Calculated properties

Si3N4(0001) (β phase, NH2: 6.0 nm⁻², NH: 6.0 nm⁻²), surface N atom (bonded to 2 H and Si, and to Si of the adsorbate; level with the adsorbate-free surface's top heavy atom) beside intact adsorbed SiH2I2, coverage 0.67 × 10¹⁴ cm⁻² | r²SCAN+rVV10 | N–H bond length 1.02 angstrom | N–Si bond length 1.81 angstrom | interatomic distance of the N-Si bond (substrate to adsorbate) 1.97 angstrom